Computed values

## δ3-MoN, (0001) biaxial strain, ε = +1%
PBEsol results
density of states within about 0.4 eV of the Fermi level: 0.392 states/eV per atom
energy relative to the unstrained cell: 3.451 meV/atom
mean in-plane stress, positive in tension: 6.179 GPa

## Hf1 O8 Ti1 V2 (space group C222, No. 21), under biaxial strain of -1.5% in the (010) plane, other dimensions fixed
PBEsol results
density of states within about 0.4 eV of the Fermi level: 0.415 states/eV per atom
spin polarisation near the Fermi level: 86.94 %
largest spin moment on one atom: 0.933 μB
energy relative to the unstrained cell: 9.381 meV/atom
mean in-plane stress, positive in tension: -8.528 GPa